[HSEsol] monoclinic ScIn4 (P21/m): theoretical band gap = 0.0 eV